First-principles data

| Crystal | Space group | Method | Calculated band gap [eV] |
|---|---|---|---|
| orthorhombic AlGa₃B₂N₆ | Amm2, No. 38 | r2SCAN | 2.4 |